Calculations on the reaction O-H* + Ru(chd)(CO)3 → O-Ru(CO)3(chd·H)* (Ru(chd)(CO)3 = tricarbonyl(1,3-cyclohexadiene)ruthenium) at a full inhibitor layer of (dimethylamino)trimethylsilane (bound by SiMe3(NMe2) + H* → SiC3H9* + C2H7N; 0.7 per nm²) on methylated amorphous SiO2 (a model of SiOCH), with 2.8 Si-CH3 and 1.4 OH per nm² (1.45 nm² cell) with optB88-vdW//r²SCAN+rVV10 (remark: not checked against measurements; from a constrained structure, not a true saddle; one patch of a glass that a learned potential made; the slab may have a lower form) yield a ΔE‡ relative to the separated reactants of 3.12 eV, an activation energy Ea referenced to the adsorbed state of 3.96 eV and a transition-state destabilization by the inhibitor (positive if raised), inhibited minus uninhibited surface at their respective best sites of 2.75 eV. With rev-vdW-DF2//r²SCAN+rVV10, we obtain for the reaction Ru(tmm)(CO)3 → Ru(tmm)(CO)2* + CO* (Ru(tmm)(CO)3 = tricarbonyl(trimethylenemethane)ruthenium) at a full inhibitor layer of butanethiol (bound by BuSH → C4H9S* + ½ H2; 6.1 per nm²), less one molecule per cell, on bare Cu(111) (1.48 nm² cell) (remark: not checked against measurements; from a constrained structure, not a true saddle; the inhibitors move aside, over an unknown barrier) a ΔE‡ relative to the separated reactants of 2.61 eV, an activation energy Ea referenced to the adsorbed state of 3.09 eV and a transition-state destabilization by the inhibitor (positive if raised), inhibited minus uninhibited surface at their respective best sites of 2.67 eV. With rev-vdW-DF2//r²SCAN+rVV10, we obtain for the reaction [C4H10O3P]H* + HfCp(NMe2)3 → [C4H10O3P]Hf(C5H5)(NMe2)2* + HNMe2 (HfCp(NMe2)3 = (cyclopentadienyl)tris(dimethylamido)hafnium) at a full inhibitor layer of butylphosphonic acid (bound by BuPO3H2 → PC4H10O3* + ½ H2; 5.7 per nm²) on clean (0001) surface of ruthenium (1.57 nm² supercell) (remark: not checked against measurements; from a constrained structure, not a true saddle; its electronic state is in doubt; the reference layer relaxed to a lower form) a ΔE‡ relative to the separated reactants of 5.97 eV and an activation energy Ea referenced to the adsorbed state of 6.53 eV. Calculations on the reaction [C4H10O3P]H* + Hf(OtBu)4 → [C4H10O3P]Hf(OtBu)3* + tBuOH (Hf(OtBu)4 = tetrakis(tert-butoxo)hafnium) at a full inhibitor layer of butylphosphonic acid (bound by BuPO3H2 + OH* → PC4H10O3* + H2O; 3.3 per nm²) on amorphous HfO2 surface bearing 6.7 OH groups per nm² (1.19 nm² supercell) with optB88-vdW//r²SCAN+rVV10 (remark: not checked against measurements; one patch of a glass that a learned potential made) yield a ΔE‡ relative to the separated reactants of -0.04 eV, a reaction energy with the products still adsorbed, referenced to the separated reactants of -0.23 eV and a reaction energy from the separated reactants to the separated products of 0.29 eV. Calculations on the reaction [C2H5O]* + Ru(tmm)(CO)3 → [C2H5O]Ru(tmm)(CO)2* + CO (Ru(tmm)(CO)3 = tricarbonyl(trimethylenemethane)ruthenium) at a full inhibitor layer of ethanol (bound by EtOH + OH* → C2H5O* + H2O; 4.7 per nm²), less one molecule per cell, on amorphous Ta2O5 surface bearing 4.7 OH groups per nm² (1.27 nm² supercell) with r²SCAN+rVV10 (remark: not checked against measurements; an unconfirmed saddle; one patch of a glass that a learned potential made; the slab has a lower form) yield a ΔE‡ relative to the separated reactants of 1.22 eV and an activation energy Ea referenced to the adsorbed state of 1.88 eV. Calculations on the reaction Mo(CO)6 → MoC6O6(NH2)* (in which the surface's Si-N bond parts, with what it took from the surface in brackets) at a full inhibitor layer of trichloro(propyl)silane (bound by Si(nPr)Cl3 + H* → SiC3H7Cl2* + HCl; 2.6 per nm²) on amorphous Si3N4 with 4.3 NH2 and 4.3 NH per nm² (1.16 nm² cell) with rev-vdW-DF2//r²SCAN+rVV10 (remark: not checked against measurements; a higher saddle may lie on the way; an unconfirmed saddle; its edge-sharing tetrahedra may be unusually reactive; one patch of a glass that a learned potential made; the slab has a lower form) yield a ΔE‡ relative to the separated reactants of 2.74 eV, an activation energy Ea referenced to the adsorbed state of 3.27 eV and a transition-state destabilization by the inhibitor (positive if raised), inhibited minus uninhibited surface at their respective best sites of 1.70 eV. Calculations on the reaction [C6H5N]H* + Ru(EtCp)2 → [C6H5N]Ru(EtCp)* + EtCpH (Ru(EtCp)2 = bis(ethylcyclopentadienyl)ruthenium) at a full inhibitor layer of aniline (bound by aniline + OH* → C6H6N* + H2O; 4.5 per nm²), less one molecule per cell, on amorphous Al2O3 with 7.2 OH per nm² (1.11 nm² cell) with rev-vdW-DF2//r²SCAN+rVV10 (remark: not checked against measurements; a higher saddle may lie on the way; one patch of a glass that a learned potential made; the slab has a lower form) yield a ΔE‡ relative to the separated reactants of 3.27 eV. With ωB97M-V//r²SCAN+rVV10, we obtain for the reaction O-[C6H11]* + Ru(EtCp)2 → O-Ru(EtCp)* + [C6H11]EtCp (Ru(EtCp)2 = bis(ethylcyclopentadienyl)ruthenium) at a full inhibitor layer of 3-hexyne (bound by hexyne + H* → C6H11*; 3.0 per nm²), less one molecule per cell, on hydroxylated monoclinic ZrO2 (-111) surface with a bridging OH density of 4.5 nm⁻² (1.33 nm² supercell) (remark: not checked against measurements; from a constrained structure, not a true saddle; the reference layer relaxed to a lower form) a ΔE‡ relative to the separated reactants of 2.75 eV and an activation energy Ea referenced to the adsorbed state of 3.72 eV. Calculations on the reaction HfCp(OMe)3 → Hf(C5H5)(OMe)2* + OMe* (HfCp(OMe)3 = (cyclopentadienyl)trimethoxohafnium) on amorphous WO3 with an OH density of 4.1 nm⁻², as a model of native W oxide (1.46 nm² supercell) with HSE06-D3(BJ)//r²SCAN+rVV10 (remark: r2SCAN+rVV10 missed its lab check on barriers; a lower path may exist; one patch of a glass that a learned potential made; other bonds change too) yield a ΔE‡ relative to the separated reactants of -1.33 eV. Calculations on the reaction Mo(NtBu)2(NMe2)2 → Mo(NtBu)2(NMe2)* + NMe2* (Mo(NtBu)2(NMe2)2 = bis(tert-butylimido)bis(dimethylamido)molybdenum) at a full inhibitor layer of butylphosphonic acid (bound by BuPO3H2 → PC4H10O3* + ½ H2; 5.6 per nm²) on clean TiN(100) (1.78 nm² supercell) with r²SCAN+rVV10 (remark: not checked against measurements; a surface atom is drawn up, over an unknown barrier; from a constrained structure, not a true saddle; its electronic state is in doubt; the inhibitors move aside, over an unknown barrier) yield a ΔE‡ relative to the separated reactants of 8.48 eV, an activation energy Ea referenced to the adsorbed state of 9.08 eV and a transition-state destabilization by the inhibitor (positive if raised), inhibited minus uninhibited surface at their respective best sites of 11.51 eV. Calculations on the reaction [C4H9S]* + GaMe3 → Me* + [C4H9S]GaMe2 (GaMe3 = trimethylgallium) at a full inhibitor layer of butanethiol (bound by BuSH → C4H9S* + ½ H2; 5.9 per nm²), less one molecule per cell, on clean (110) surface of molybdenum (1.54 nm² supercell) with optB88-vdW//r²SCAN+rVV10 (remark: not checked against measurements; from a constrained structure, not a true saddle; the top may be a constrained point on the way into the layer) yield a ΔE‡ relative to the separated reactants of 1.05 eV and an activation energy Ea referenced to the adsorbed state of 1.60 eV. With rev-vdW-DF2//r²SCAN+rVV10, we obtain for the reaction Hf(MeCp)2Me(OMe) → C14H19HfO* + H* (by C-H scission; Hf(MeCp)2Me(OMe) = methoxo(methyl)bis(methylcyclopentadienyl)hafnium) at a full inhibitor layer of acetylacetone (enol) (bound by Hacac → C5H7O2* + ½ H2; 2.7 per nm²) on clean (110) surface of tungsten (1.48 nm² supercell) (remark: not checked against measurements; an unconfirmed saddle) a ΔE‡ relative to the separated reactants of 1.19 eV, an activation energy Ea referenced to the adsorbed state of 1.87 eV and a transition-state destabilization by the inhibitor (positive if raised), inhibited minus uninhibited surface at their respective best sites of 3.59 eV.